First-principles data

We ran DFT (r2SCAN) on an Al_Nb center in cubic niobium(II) oxide (Pm-3m) (substitution level 1/12) and found that its lattice constant a is 4.199 Å, its mean distance from the doped site to its 4 nearest neighbours is 2.053 Å and its change in volume per atom is -1.313 %.
When Hg3ZnTe4 (Amm2) is calculated with DFT (r2SCAN), the lattice constant a is 4.558 Å, the lattice constant b is 9.136 Å and the lattice constant c is 12.94 Å.
We ran DFT (PBEsol) on hexagonal MnAl5 (P6_322) and found that its lattice constant a is 4.756 Å, its lattice constant c is 8.667 Å, its density is 3.714 g/cm³, its mean distance to the nearest neighbour is 2.676 Å and its shortest distance between two atoms is 2.667 Å.
We ran DFT (r2SCAN) on a Na_Zr center in AlB2-type zirconium boride (12.5% Na doping) and found that its lattice constant a is 3.163 Å, its lattice constant c is 3.576 Å, its mean distance from the doped site to its 12 nearest neighbours is 2.569 Å and its change in volume per atom is 0.355 %.
We ran DFT (r2SCAN) on a Pb_Ga center (site 4 of 4) in monoclinic ordered Ga0.5Al0.5As0.25Sb0.75 (Pm) (substitution level 1/8) and found that its lattice constant a is 8.702 Å, its lattice constant b is 4.290 Å, its lattice constant c is 12.07 Å, its mean distance from the doped site to its 4 nearest neighbours is 2.876 Å and its change in volume per atom is 2.329 %.
We ran DFT (r2SCAN) on tetragonal SrRh4Si3 (P4/mmm) and found that its lattice constant a is 4.051 Å and its lattice constant c is 8.092 Å.
We ran DFT (r2SCAN) on a F_O center in rutile-type zirconium(IV) oxide (25% F doping) and found that its lattice constant a is 5.098 Å, its lattice constant c is 3.131 Å, its mean distance from the doped site to its 3 nearest neighbours is 2.299 Å and its change in volume per atom is 4.983 %.
When a Li_Zn center in triclinic CdHgZnS3 (P1) (substitution level 1/4) is calculated with rev-vdW-DF2, the lattice constant a is 4.089 Å, the lattice constant b is 6.592 Å, the lattice constant c is 10.05 Å, the mean distance from the doped site to its 4 nearest neighbours is 2.497 Å and the change in volume per atom is -0.696 %.
When Sr substituting for Ba in BaCuSi2P3 (P21/m) (1 in 6) is calculated with DFT (r2SCAN), the lattice constant a is 4.534 Å, the lattice constant b is 10.19 Å, the lattice constant c is 6.934 Å, the mean distance from the doped site to its 9 nearest neighbours is 3.358 Å and the change in volume per atom is -1.077 %.
We ran DFT (r2SCAN) on Nb2Ni3Si Laves phase and found that its lattice constant a is 4.825 Å, its lattice constant c is 7.642 Å, its density is 8.405 g/cm³, its mean distance to the nearest neighbour is 2.495 Å and its shortest distance between two atoms is 2.376 Å.
We ran DFT (r2SCAN) on a Hf_Cu center in tetragonal CuPN2 (I-42d) (substitution level 1/10) and found that its lattice constant a is 4.498 Å, its lattice constant c is 7.736 Å, its mean distance from the doped site to its 4 nearest neighbours is 2.190 Å and its change in volume per atom is 2.261 %.
We ran DFT (r2SCAN) on rhombohedral CsNa2Bi (R-3m) and found that its lattice constant a is 5.457 Å and its lattice constant c is 19.14 Å.
We ran DFT (r2SCAN) on a Pt_Rh center in monoclinic Rh2In9 (P2_1/c) (substitution level 1/8) and found that its lattice constant a is 7.014 Å, its lattice constant b is 7.060 Å, its lattice constant c is 9.773 Å, its mean distance from the doped site to its 9 nearest neighbours is 2.844 Å and its change in volume per atom is 0.246 %.
We ran DFT (PBEsol) on Mo substituting for Mn (next to 3 Mn, 12 Ni and 1 Sc) in ScMn3Ni8 (P3m1) (1 in 9) (remark: doubtful) and found that its lattice constant a is 4.669 Å, its lattice constant c is 7.621 Å, its mean distance from the doped site to its 16 nearest neighbours is 2.746 Å and its change in volume per atom is -0.005 %.
We ran DFT (r2SCAN) on cubic Ti6PdSb (Pm-3) and found that its lattice constant a is 5.120 Å, its density is 6.375 g/cm³, its mean distance to the nearest neighbour is 2.568 Å and its mean distance from Ti to its 14 nearest neighbours is 2.976 Å.
When a Na_Ca center in hexagonal CaCd2 (P6_3/mmc) (substitution level 1/12) is calculated with DFT (r2SCAN), the lattice constant a is 5.990 Å, the lattice constant c is 9.594 Å, the mean distance from the doped site to its 16 nearest neighbours is 3.519 Å and the change in volume per atom is -0.178 %.
When Pb4Se3Te (P4/mmm) is calculated with DFT (r2SCAN), the lattice constant a is 4.442 Å and the lattice constant c is 12.54 Å.
When a (10-10) film of Hf6AgSb2 (about 13 Å thick (on the ordered crystal's own axes)) is calculated with DFT (PBEsol), the lattice constant a is 3.684 Å, the lattice constant b is 7.683 Å, the mean distance to the nearest neighbour is 2.835 Å and the height between the outermost atoms is 11.47 Å.
We ran DFT (r2SCAN) on Zn substituting for Cu in CuCNS (P63mc) (1 in 8) and found that its lattice constant a is 3.797 Å, its lattice constant c is 10.96 Å, its mean distance from the doped site to its nearest neighbour is 1.989 Å and its change in volume per atom is 1.085 %.
When monoclinic ZrPt3S3Se5 (Pm) is calculated with r²SCAN+D3(BJ), the lattice constant a is 6.226 Å, the lattice constant b is 3.666 Å and the lattice constant c is 11.42 Å.
When monoclinic Zr5C4N (C2/m) is calculated with DFT (r2SCAN), the lattice constant a is 5.750 Å, the lattice constant b is 3.319 Å and the lattice constant c is 13.65 Å.
We ran DFT (r2SCAN) on a Zn_Ge center in tetragonal molybdenum digermanide (substitution level 1/18) and found that its lattice constant a is 3.309 Å, its lattice constant c is 8.236 Å, its mean distance from the doped site to its 10 nearest neighbours is 2.724 Å and its change in volume per atom is -0.082 %.
We ran hybrid DFT (HSE06) on orthorhombic ordered Si0.5Ge0.5 (Pmma) and found that its lattice constant a is 3.931 Å, its lattice constant b is 3.931 Å, its lattice constant c is 16.64 Å, its density is 3.902 g/cm³, its mean distance to the nearest neighbour is 2.394 Å and its shortest distance between two atoms other than H is 2.374 Å.
We ran DFT (r2SCAN) on Sr2Ag2PBi (P3m1) and found that its lattice constant a is 4.683 Å and its lattice constant c is 8.505 Å.
We ran DFT (r2SCAN) on a Pd_Cu center in rhombohedral Sc4Rh2AuCu (R-3m) (substitution level 1/4) and found that its lattice constant a is 4.617 Å, its lattice constant c is 22.67 Å, its mean distance from the doped site to its 8 nearest neighbours is 2.819 Å and its change in volume per atom is 0.341 %.
When a La_Ba center in monoclinic Ba2ThAg2Se5 (C2/m) (substitution level 1/6) is calculated with DFT (r2SCAN), the lattice constant a is 14.31 Å, the lattice constant b is 4.360 Å, the lattice constant c is 10.35 Å, the mean distance from the doped site to its 7 nearest neighbours is 3.191 Å and the change in volume per atom is -2.507 %.
We ran DFT (PBEsol) on tetragonal Fe3Ni4Ga (I4/mmm) and found that its lattice constant a is 3.528 Å, its lattice constant c is 14.12 Å, its density is 8.921 g/cm³, its mean distance to the nearest neighbour is 2.468 Å and its shortest distance between two atoms is 2.460 Å.
We ran DFT (r2SCAN) on Pt substituting for Ir in Sc4Ir2In (R-3m) (1 in 8) and found that its lattice constant a is 4.666 Å, its lattice constant c is 22.31 Å, its mean distance from the doped site to its 11 nearest neighbours is 2.984 Å and its change in volume per atom is 0.447 %.
We ran hybrid DFT (HSE06) on Ga3AlSiO8 (Cm) and found that its lattice constant a is 12.15 Å, its lattice constant b is 2.912 Å and its lattice constant c is 9.240 Å.
When tetragonal ordered MgSe0.5Te0.5 (I-42d) is calculated with hybrid DFT (HSE06), the lattice constant a is 6.213 Å, the lattice constant c is 12.37 Å, the density is 3.550 g/cm³, the mean distance to the nearest neighbour is 2.641 Å and the shortest distance between two atoms is 2.593 Å.
When B substituting for C in TiTaAlC (P-6m2) (1 in 8) is calculated with DFT (r2SCAN), the lattice constant a is 3.069 Å, the lattice constant c is 13.85 Å, the mean distance from the doped site to its 6 nearest neighbours is 2.173 Å and the change in volume per atom is 0.809 %.
In experiments on EuAuAs (P63/mmc), a = 4.445, c = 8.285 Å (Ni2In type, powder, X-ray diffraction). When hexagonal EuAuAs (P6_3/mmc) is calculated with DFT (PBEsol), the lattice constant a is 4.417 Å, the lattice constant c is 7.996 Å, the density is 10.42 g/cm³, the mean distance to the nearest neighbour is 2.780 Å and the shortest distance between two atoms is 2.550 Å.